First-principles data

C13H8ClNO4 (space group Cc) by r2SCAN+rVV10 → carbon 2p occupation number per atom 2.7, C 2p-band center vs. VBM (occupied states) -4.48 eV, hydrogen 1s occupation number per atom 0.7, H 1s-band center vs. VBM (occupied states) -5.33 eV, oxygen 2p occupation number per atom 4.4, O 2p-band center vs. VBM (occupied states) -3.72 eV
TlLaCdBr6 (space group P-31c) by r2SCAN+rVV10 → cadmium 4d occupation number per atom 10, Cd 4d-band center vs. VBM (occupied states) -7.46 eV, bromine 4p occupation number per atom 5.5, Br 4p-band center vs. VBM (occupied states) -1.66 eV